DFT results

vacant O site in low-density amorphous InGaZnO4 (mass density 5.53 g/cm³), sample #5 (168 atoms), Fermi level at the CBM, relative to ½O2 by HSE06 (remark: a learned potential made the glass; not checked against measurements; corrected for the glass's own relaxation) => formation energy of the most stable site plus percolation barrier for migration, charge +2 3.94 eV
amorphous indium gallium zinc oxide (In:Ga:Zn = 5:1:6 in atomic ratio) with interstitial hydrogen, sample #6 (162 atoms), Fermi level at the CBM, relative to ½H2 by HSE06 (relaxed in HSE06) (remark: a learned potential made the glass; the activation energy is too high, to judge by measurements) => formation energy of the most stable site plus percolation barrier for migration, charge +1 0.21 eV
interstitial hydrogen in amorphous gallium zinc oxide (Ga:Zn = 2:1), sample #8 (168 atoms), Fermi level at the CBM, relative to ½H2 by r2SCAN (remark: a learned potential made the glass; the activation energy is too high, to judge by measurements) => formation energy of the most stable site plus percolation barrier for migration, charge +1 0.84 eV
amorphous indium gallium zinc oxide (In:Ga:Zn = 3:1:1 in atomic ratio) with interstitial hydrogen, sample #7 (168 atoms), Fermi level at the CBM, relative to ½H2 by HSE06 (remark: a learned potential made the glass; the activation energy is too high, to judge by measurements) => formation energy of the most stable site plus percolation barrier for migration, charge +1 -0.20 eV
interstitial hydrogen in amorphous indium zinc oxide (In:Zn = 2:1), sample #1 (168 atoms), Fermi level at the CBM, relative to ½H2 by HSE06 (remark: a learned potential made the glass; the activation energy is too high, to judge by measurements) => formation energy of the most stable site plus percolation barrier for migration, charge +1 -0.14 eV
oxygen vacancy in amorphous indium–gallium–zinc oxide (In:Ga:Zn atomic ratio 1:2:1), sample #5 (171 atoms), Fermi level at the CBM, relative to ½O2 by r2SCAN (remark: a learned potential made the glass; not checked against measurements; corrected for the glass's own relaxation) => formation energy of the most stable site plus percolation barrier for migration, charge +2 4.12 eV